Simulation summary

| crystal | functional | remark | energy of adsorbed O [eV] |
|---|---|---|---|
| Cu overlayer on Ni(111) at a temperature of 160 °C and a pressure of 100 Pa | VASP (RPBE) | counted from water less hydrogen | 1.12 |